Calculated properties

## hydrogenated amorphous silicon carbonitride (SiCN:H) with 39% H (modelled as Si36N22C28H54), reaction Si-N + H2S → Si-SH + H-N of one molecule with one Si-N bond, at one 1.71 Å bond picked for a low transition state, with the attacked Si bonded to 4 N, and the leaving N to 1 H and 2 Si at angles of 112° and 127° to the bond, with the molecule beside it, before it reacts
r²SCAN+rVV10 results
remark: the glass is a bond-switching model
distance of the departing nitrogen atom from the attacked silicon atom: 1.71 Å
distance between the attacked Si and the S of the molecule: 3.89 Å
S(molecule)–H(transferred) distance: 1.35 Å
distance between the leaving N and the transferred H: 2.28 Å